## layer of atomic O on the Al-terminated Al3Ti(110) surface, 5.7 O atoms/nm²
BEEF-vdW on rescaled rev-vdW-DF2 geometries results
remark: the same calculation in rev-vdW-DF2 missed its lab check on pure metals; metastable, as a structure with another adatom moved lies lower
mean adsorption energy per O atom (O taken from gaseous H2O minus H2, negative if exothermic): -1.75 eV

## layer of atomic O on the Al/Sc-terminated Al3Sc(111) surface, 10.3 O atoms/nm²
RPBE on rescaled rev-vdW-DF2 geometries results
remark: the same calculation in rev-vdW-DF2 missed its lab check on pure metals; the layer reconstructs the surface, and other reconstructions may be lower
mean adsorption energy per O atom (O taken from gaseous H2O minus H2, negative if exothermic): -1.86 eV

## layer of atomic O on the Ni/Si-terminated NiSi(111) surface, axes b < a < c, 5.2 O atoms/nm²
BEEF-vdW on rescaled rev-vdW-DF2 geometries results
remark: the same calculation in rev-vdW-DF2 missed its lab check on pure metals; the layer reconstructs the surface, and other reconstructions may be lower
mean adsorption energy per O atom (O taken from gaseous H2O minus H2, negative if exothermic): -1.05 eV